DFT results

formula; case; theory; remark; E_des of the etch product [eV]
amorphous ZrF4; reaction ZrI4* → Zr vacancy + ZrI4(g) at a top Zr atom (originally bonded to 6 F), surface unit cell of 1.39 nm²; r²SCAN+rVV10; "not checked against measurements; one site of one small amorphous model"; 1.27
(001) SnF4; reaction Sn(acnac)3* + F* → Sn vacancy + SnF(acnac)3(g) (acnac = 4-iminopent-2-en-2-olate) at a top Sn atom (originally bonded to 6 F), surface unit cell of 1.65 nm²; RPBE//r²SCAN+rVV10; "not checked against measurements; a state may be metastable"; 1.29